Calculated properties

CuNbO<sub>5</sub>C in P2<sub>1</sub>, no. 4 by r²SCAN+rVV10 => calculated minimum direct energy gap 1.23 eV
Zr<sub>2</sub>Y<sub>2</sub>O<sub>7</sub> in P-1, no. 2 by HSE06 => calculated minimum direct energy gap 5.57 eV, calculated fundamental gap including spin–orbit effects 5.56 eV
Sc<sub>2</sub>CHF in P3m1, no. 156 by HSE06 => calculated minimum direct energy gap 2.32 eV
BeMgH<sub>4</sub> in Pnma, no. 62 by HSE06 => calculated minimum direct energy gap 5.48 eV
BeGa2SiN4 in Pmn21 by r2SCAN => calculated minimum direct energy gap 4.12 eV
Cr<sub>2</sub>V<sub>2</sub>O<sub>10</sub>BP in C2, no. 5 by HSE06 => calculated minimum direct energy gap 3.28 eV
Li2V(PO4)F2 in P21/c by r²SCAN+U => calculated minimum direct energy gap 1.61 eV
Cu2NiWO5 in P-1 by r²SCAN+U => calculated minimum direct energy gap 1.64 eV